| compound | space group | system | theory | remark | lowest optical phonon at the zone centre (negative if imaginary) [cm⁻¹] |
|---|---|---|---|---|---|
| C15 CaAl2 | - | at 0.5 GPa | CHGNet 0.3.0 (machine-learned potential) | - | 107.2 |
| trigonal ordered In0.75Ga0.25Se0.75S0.25 | P3m1 | at 2 GPa | r²SCAN+rVV10 | - | 26.13 |
| orthorhombic SrCdOTe | Cmcm | - | SevenNet-l3i5 (machine-learned potential) | - | -166.2 |
| rhombohedral ordered Sc0.5In0.5N | R-3m | +1.5% biaxial strain in the (0001) plane, other dimensions held | PBEsol | - | 122.6 |
| Sc2YN3 | P-3m1 | - | PET-OMAD-S (machine-learned potential) | - | 152.1 |
| tetragonal TaRuCoAl | P4mm | - | PET-OMat-S (machine-learned potential) | - | 140.7 |
| ZrSiC2 | P3m1 | +1% uniaxial strain along [1-100] | PBE | - | 36.33 |
| rhombohedral PbMnI4 | R-3m | on the lattice of PbCdI4 | PBE+D3(BJ) | - | 14.55 |
| ZrSiTe | P4/nmm | - | PBE+D3(BJ) | - | 87.07 |
| cubic Na2PbClF6 | Fm-3m | - | PBEsol | - | -115.8 |
| monoclinic AuAg9InSn | Pm | - | MACE-MPA-0 (machine-learned potential) | - | 38.05 |
| orthorhombic ordered In0.25Ga0.25Al0.5Sb | Pmm2 | - | PBEsol | - | 40.96 |
| cubic LiPdGa2 | Fm-3m | at 15 GPa | r2SCAN | - | 186.1 |
| Mg2ZrO4 | Fd-3m | - | MACE-MPA-0 (machine-learned potential) | - | 135.8 |
| rhombohedral Co3Pd2Ni2 | R3m | - | PET-OMat-S (machine-learned potential) | - | 52.50 |
| cubic LaPbAlHfO6 | F-43m | - | MACE-MPA-0 (machine-learned potential) | - | -174.6 |
| beta-silicon nitride | - | at 8 GPa | non-SCC DFTB (tight binding) | - | 120.2 |
| 3R-MoSSe | R3m | -2% biaxial strain in the (0001) plane | MACE-MPA-0+D3(BJ) (machine-learned potential) | - | 201.3 |
| monoclinic MgGaTe2I | P2/m | - | PET-OMAD-S (machine-learned potential) | - | 34.62 |
| Zn4Te3Se | P-43m | - | Stillinger-Weber (force field) | - | 89.08 |
| hexagonal VSiC2 | P6_3mc | - | PET-OMat-S (machine-learned potential) | - | 103.5 |
| ZrGeO4 | Cmmm | - | PET-OMat-S (machine-learned potential) | - | 100.2 |
| rhombohedral LuGa2AlO6 | R3 | - | MACE-MPA-0 (machine-learned potential) | - | 137.8 |
| orthorhombic PbSn | Pmma | - | WC | - | 13.37 |
| cubic LiPtIn2 | Fm-3m | - | PBEsol | - | 112.8 |
| monoclinic Ru2PtCoSi4 | Pm | - | MACE-MPA-0 (machine-learned potential) | - | 96.02 |
| MoSeTe | P63mc | -0.8% biaxial strain in the (0001) plane | PBE+D3(BJ) | - | 31.82 |
| tetragonal Ba2SrHf3O9 | P4/mmm | - | PBE | doubtful | 11.41 |
| MgMnO2 | P3m1 | - | PET-OMat-S (machine-learned potential) | not the ground state | 132.1 |
| fluorite-type cobalt disilicide | - | -0.75% biaxial strain in the (001) plane | PBEsol | - | 333.6 |
| β-gallium selenide | P6_3/mmc | - | PBE+D3(BJ) | - | 20.45 |
| orthorhombic Ge5Si | Imm2 | - | PET-MAD-S 1.6 (machine-learned potential) | - | 80.90 |